crystal  symmetry  case  method  remark  result
bare InP(110) surface  -  surface In atom (bonded to 3 P, and to Cl of the adsorbate; 0.3 Å below the adsorbate-free surface's top heavy atom) beside the adsorbed product of the step HfCl4 → HfCl3* + Cl*, coverage 0.68 per nm²  r2SCAN ΔSCF on r2SCAN+rVV10 geometries  its lab check passed, but had no case like this; its calibration, in a metal, may not carry over; the product may have lower forms  core-level In 3d5/2 binding energy (from the vacuum level of the adsorbate-free surface, calibrated to one measured line) 449.29 eV
(110) surface of molybdenum carrying 3.6 F per nm² on the terrace  -  etch step *MoF + *F → MoF2(g) (the Mo is an adatom, and takes F from the terrace), 1.12 nm² cell  rev-vdW-DF2//r2SCAN+rVV10  not checked against measurements; a higher saddle may lie on the way  activation barrier 0.72 eV; reverse barrier (from the adsorbed products) 0.54 eV
gaseous HfCpBr⁻  -  doublet, anion of: bromo(cyclopentadienyl)hafnium  B2GP-PLYP-D3(BJ)//ωB97X-D3(BJ)  -  electronic energy of the quartet relative to the doublet 0.40 eV
amorphous In-Zn mixed oxide with a molar In-to-Zn ratio of 1:1  -  O atom (bonded to 3 In and 1 Zn; 3.34 Å from the defect) at an O vacancy (charge 0; the missing O was bonded to 1 In and 3 Zn; nearest metals In at 1.5 Å, Zn at 1.7 Å, Zn at 2.4 Å, Zn at 2.4 Å and In at 3.4 Å)  LAK on r2SCAN geometries  such values missed their lab check; a learned potential made the glass  quadrupole coupling C_Q of ¹⁷O 1.97 MHz
aqueous cleavage of the Si-H bond of Si(BH3⁻)(SiH3)(OH)-H (a cluster model of silicon with boron) by HF  -  3 further explicit waters, etchant at 1 mol/L, associative path  LC-ωPBE-D3(BJ)/SMD//B3LYP-D4  this method missed its lab check; the change with temperature is unreliable  log10 of the Eyring rate per bond in s⁻¹ (80 °C, 1 mol/L of etchant) -5.0
clean W(110) surface  -  reaction HfCp(NMe2)3 → C11H22HfN3* + H* (by C-H scission; HfCp(NMe2)3 = (cyclopentadienyl)tris(dimethylamido)hafnium) at a full inhibitor layer of butanoic acid (bound by nPrCOOH → C4H7O* + O* + ½ H2; 4.0 per nm²), 1.48 nm² cell  optB88-vdW//r2SCAN+rVV10  not checked against measurements; a product has no bond to the surface, and might desorb  reaction energy (from the separated reactants to the adsorbed products) -0.65 eV
gaseous AlH(OH)2⁺  -  doublet, cation of: hydridodihydroxoaluminium  ωB97X-D3(BJ)  a structure keeps a stray imaginary mode  lowest Hirshfeld spin population on one hydroxo ligand 0.01; highest Hirshfeld spin population on one hydroxo ligand 0.39
decomposition of adsorbed CHOH to adsorbed CH and adsorbed OH on the Ru(10-11) surface  -  -  rev-vdW-DF2  -  C-O distance in the transition state (breaking bond) 1.81 Å; magnitude of the transition state's imaginary frequency (rigid slab) 403 cm-1; net Bader charge on the adsorbate in the transition state -0.60 e; zero-point correction to the forward barrier -0.06 eV
cubic diamond (carbon)  -  lattice vacancy complexed with the hydrogen interstitial, in its lowest form at each charge  HSE06  -  transition level above the valence band top at a hydrostatic volume change of -1.5% (+1/0) 0.565 eV; transition level above the valence band top at a hydrostatic volume change of +1.5% (+1/0) 0.548 eV; transition level above the valence band top at -2% biaxial strain in the (001) plane in the most favourable orientation (+1/0) 0.399 eV; transition level above the valence band top at +2% biaxial strain in the (001) plane in the most favourable orientation (+1/0) 0.233 eV; transition level above the valence band top at -1% strain under uniaxial stress along [110] in the most favourable orientation (+1/0) 0.524 eV; transition level above the valence band top at +1% strain under uniaxial stress along [110] in the most favourable orientation (+1/0) 0.509 eV
the aqueous cleavage of the Si-O bond of Si(NHSiH3)2(OH)-OSiH3 (a cluster model of silicon oxynitride) by OH⁻  -  3 further explicit waters, etchant at 1 mol/L, associative path  ωB97M-V/C-PCM//B3LYP-D4  this method missed its lab check  Gibbs energy barrier at 25 °C (largest rise from the reactants or any minimum reached first) 36.1 kJ/mol; log10 of the Eyring rate per bond in s⁻¹ (25 °C, 1 mol/L of etchant) 6.5
gas-phase ion-pair formation e⁻ + CrO2HEt → CrO2H⁻ + C2H5⁺ + e⁻  -  -  PBE0-D3(BJ)//ωB97X-D3(BJ)  not checked against measurements; the double hybrid and the other functionals disagree  thermochemical threshold energy at 0 K 7.30 eV
elementary step *SiI3OC(CH3)(CHC(CH3)(O)) → *SiI2OC(CH3)(CHC(CH3)(O)) + *I on the Si termination of PtSi(011) (cell axes b < a < c)  -  -  RPBE//rev-vdW-DF2  a lower, chelated state may have been missed; the barrier may be too low, as DFT didn't follow the whole path  activation barrier from the adsorbed reactant 0.08 eV
aqueous cleavage of the Si-O bond of SiF3-OH by OH⁻  -  3 further explicit waters, etchant at 1 mol/L, associative path  PBE0-D3(BJ)/SMD//B3LYP-D4  this method missed its lab check  Gibbs energy barrier at 25 °C (largest rise from the reactants or any minimum reached first) 65.8 kJ/mol; log10 of the Eyring rate per bond in s⁻¹ (25 °C, 1 mol/L of etchant) 1.3
a-TiO2 with a surface OH coverage of 4.1 per nm²  -  reaction MoCl5 → MoCl4* + Cl* (with one of the surface's O pulled off it and onto the Mo), 1.46 nm² cell, gas at 10 Pa  transition-state theory on optB88-vdW//r2SCAN+rVV10  r2SCAN+rVV10 missed its lab check on sticking probabilities; a higher saddle may lie on the way; includes a surface proton's move; one patch of a glass that a learned potential made; other bonds change too  Arrhenius activation energy of the reaction from the adsorbed state (250 °C) 0.10 eV; log10 of the rate constant of the reaction from the adsorbed state in s⁻¹ (250 °C) 11.7; log10 of the forward rate per site in s⁻¹, ignoring the reverse reaction (250 °C) 4.1
free-standing HfO2 slab (parent phase: monoclinic P21/c, orientation: (110), cation layers: 8)  -  at -3% biaxial strain, bare  r2SCAN on r2SCAN+rVV10 geometries  not checked against measurements  surface energy (mean of both faces, relative to the equally strained crystal) 1.83 J/m2; energy relative to the bulk monoclinic (P21/c) phase without strain 597.4 meV per cation; energy of the equally strained crystal that it was cut from relative to the bulk monoclinic (P21/c) phase without strain 89.7 meV per cation; magnitude of the difference between its faces' vacuum levels 0.00 eV
gallium nitride  -  boron-for-gallium substitution, charge +1, spin 1/2, about C3v symmetry, nucleus: Ga with 4 N at 1.95 Å, 4.35 Å from the atom with the most spin, mean of 6 alike  PBEsol on HSE06 geometries  the isotropic part lacks core polarization  isotropic ⁶⁹Ga hyperfine coupling a -7.79 MHz; axial ⁶⁹Ga hyperfine coupling b (A∥ = a + 2b) 1.03 MHz
non-crystalline InGaZnO4 formed by cooling at 3 kelvin per picosecond  -  In atom (bonded to 6 O; 3.96 Å from the defect) at an O vacancy (charge +2; the missing O was bonded to 3 In; nearest metals In at 2.3 Å, In at 2.6 Å, In at 2.7 Å, Ga at 2.8 Å and Ga at 3.1 Å)  LAK on r2SCAN geometries  such values missed their lab check, which had only other elements; a learned potential made the glass  quadrupole coupling C_Q of ¹¹⁵In 287 MHz
reactant complex of the gas-phase protolysis MoO2Cl2 + (CH3)2NNH2 → MoO2(CH3N(CH3)NH)Cl + HCl  -  singlet  ωB97X-D3(BJ)  -  H-Cl distance (bond that the reaction forms) 2.49 Å; H-Cl Mayer bond order (bond that the reaction forms) 0.04
amorphous HfO2/monolayer MoS2 stack  -  Hf atom (bonded to 5 O at 1.99 to 2.13 Å; 2.1 Å into the amorphous HfO2 from the interface) in a stack  PBEsol ΔSCF on HSE06+D3(BJ) geometries  atoms' shifts narrowly missed their lab check; one small model of the interface; the frozen core made Hf's shifts 21% too large in test molecules  core-level Hf 4f binding-energy shift (relative to the mean line inside the amorphous HfO2) -0.34 eV; initial-state part of the Hf 4f shift (relative to the mean line inside the amorphous HfO2) -0.37 eV; final-state (screening) part of the Hf 4f shift (relative to the mean line inside the amorphous HfO2) 0.03 eV
isolated Na⁰–Ar⁰ atom pair  -  lowest electronic state found, relative to the separate atoms  scalar-relativistic PBE0  not checked against measurements  interaction energy (0.125 Å apart) 10070.4 eV; interaction energy (0.15 Å apart) 7397.2 eV; interaction energy (0.2 Å apart) 4317.7 eV; interaction energy (0.25 Å apart) 2712.7 eV; interaction energy (0.3 Å apart) 1818.4 eV; interaction energy (0.35 Å apart) 1291.2 eV
amorphous SiBCN with 8 at.% H (Si28B24N54C8H10 model)  -  reaction Si-C + NH3 → Si-NH2 + H-C of one molecule with one Si-C bond, at one 1.77 Å bond picked for a low transition state and for a low product, with the attacked Si bonded to 2 N and 1 C, and the leaving C to 1 B and 2 Si at angles of 110° and 117° to the bond  PBE0-D3(BJ) on r2SCAN+rVV10 geometries  the glass is a bond-switching model; this glass's gap and easiest reactions may be those of defects; the attacked bond doesn't fully break  calculated gap of the cell at Γ (at the transition state) 4.03 eV; calculated gap of the cell at Γ (in the product) 3.91 eV
H-terminated Si(100)-(2×1) (one H per dimer atom)  -  C atom (in C7H7O; bonded to 3 C) of reacted benzaldehyde (turned into C7H7O (with H from the slab, on Si)), coverage 0.85 per nm²  PBEsol ΔSCF on r2SCAN+rVV10 geometries  its lab check passed, but had no case like this; other products may be lower  core-level C 1s binding energy (from the vacuum level of the adsorbate-free surface, calibrated to one measured line) 289.42 eV
InGaZnO4 (R3m) with Tl on 25% of the In sites (3.1×10²¹ cm⁻³)  -  crystal with Ga and Zn in separate layers, periodic array of neutral dopants, at the undoped r2SCAN lattice, no spin-orbit coupling  r2SCAN  not checked against measurements  mean energy of the Tl s level in the conduction band (above the valence band edge) 3.79 eV; bottom of the Tl s level in the conduction band (above the valence band edge) 3.15 eV; top of the Tl s level in the conduction band (above the valence band edge) 4.40 eV; filling of the Tl s level in the conduction band 0.0 %; share on Tl of the Tl s level in the conduction band 34 %
rhodium  #225  migration of the fluorine interstitial  r2SCAN+rVV10 on rescaled r2SCAN geometries  not checked against measurements  migration barrier for diffusion in three dimensions (without zero-point energy) 1.04 eV; migration barrier for diffusion in three dimensions (with zero-point energy from r2SCAN) 0.99 eV
copper  -  rhodium at a substitutional site  r2SCAN  the same calculation in PBEsol missed its lab check  relaxation volume 3.0 Å³; slope of the formation energy with tensile biaxial strain in the (111) plane -40 meV/%; slope of the formation energy with tensile strain under uniaxial stress along [100] -5 meV/%
Mo on Se's site in free-standing monolayer 2H-MoSe2  -  -  HSE06  such values missed their lab check  transition level above valence band (+1/0) 0.40 eV; transition level below conduction band (+1/0) 1.57 eV; transition level relative to the vacuum level (+1/0) -5.32 eV; transition level above valence band (0/-1) 1.35 eV; transition level below conduction band (0/-1) 0.63 eV; transition level relative to the vacuum level (0/-1) -4.37 eV
a-SiO2 with a surface OH coverage of 4.1 per nm²  -  reaction AlMe3 → AlC2H6* + CH3* (AlMe3 = trimethylaluminium), 1.45 nm² cell  optB88-vdW//r2SCAN+rVV10  r2SCAN+rVV10 missed its lab check on barriers; one patch of a glass that a learned potential made; the slab has a lower form  activation barrier (from the adsorbed state) 2.67 eV; transition-state energy (relative to the separated reactants) 1.59 eV
a-In–Ga–Zn–O with cation ratio In:Ga:Zn = 5:1:6  -  O atom (bonded to 4 Zn at 1.91 to 2.11 Å), defect-free, quenched sample 4  HSE06 on r2SCAN geometries  such values missed their lab check; a learned potential made the glass  quadrupole coupling C_Q of ¹⁷O -2.03 MHz
iridium  #225  A-type step on the (111) surface, unreconstructed, one layer high  LDA on rescaled PBEsol geometries  not checked against measurements; not resolved from the numerical error  step-step repulsion coefficient A (in an energy per length of A/w² for terraces of width w) 266 meV Å
AlI3 adsorbed on the Al/Ir-terminated IrAl(110) surface  -  -  RPBE//rev-vdW-DF2  the same calculation in rev-vdW-DF2 missed its lab check on binding energies  harmonic free energy of adsorption at 10 Pa (200 °C) -0.60 eV; harmonic free energy of adsorption at 10 Pa (300 °C) -0.32 eV; harmonic free energy of adsorption at 10 Pa (400 °C) -0.06 eV
O_i in a-In2O3  -  at a site where it rests at charge 0 as a peroxide ion, with O bonded to In at 2.21 Å, In at 2.45 Å, In at 2.57 Å, and O bonded to In at 2.18 Å, In at 2.23 Å  r2SCAN  a learned potential made the glass; not checked against measurements, and a related check on crystals missed; a single hole may be bound too weakly; one site in one model; a lower form of another sort isn't counted  transition level below conduction band (0/-1) -0.01 eV; transition level below conduction band (-1/-2) 0.78 eV; transition level above valence band (0/-1) 1.07 eV; transition level above valence band (-1/-2) 0.28 eV
gas-phase dissociation nOctSH → CH3CH2CH2CH2CH2CH2CH2 + CH2SH  -  parent molecule: 1-octanethiol  CCSD(T)//ωB97X-D3(BJ)  not checked against measurements  bond dissociation energy at 0 K 3.54 eV